First-principles data

Task: estimate the r2SCAN with semicore states result for a Ga atom (bonded to 5 O at 1.90 to 1.99 Å) in amorphous InGaZnO4 of low density (4.75 g/cm³) (defect-free, quenched sample 5) (remark: such values missed their lab check; a learned potential made the glass).
Answer: quadrupole coupling C_Q of ⁷¹Ga 11.9 MHz